Computed values

When the W-H pair (W on Mo's site and interstitial H) in molybdenum (Mo) [Im-3m] (supercell of 108 sites, d_pair = 5.30 Å, no host neighbors in common, CN(H–Mo) = 4) is calculated with DFT-r2SCAN, the change in total relaxation volume on association of the two defects is 0.0 Å3, the greatest distance moved by a host atom is 0.07 angstrom, the q_Bader(W) is -0.17 e, the shortest W-Mo interatomic distance is 2.72 angstrom, the displacement of W from the ideal lattice site is 0.00 angstrom and the q_Bader(H) is -0.53 e.